Computed values

ωB97X-D3(BJ) run on gaseous Hf(MeCp)2Me(OMe)⁺, doublet, cation of: methoxo(methyl)bis(methylcyclopentadienyl)hafnium finished: lowest Hirshfeld spin population on one methylcyclopentadienyl ligand = 0.01, highest Hirshfeld spin population on one methylcyclopentadienyl ligand = 0.02, Hirshfeld spin population on CH₃ = 0.80, methoxido ligand spin population from Hirshfeld analysis = 0.01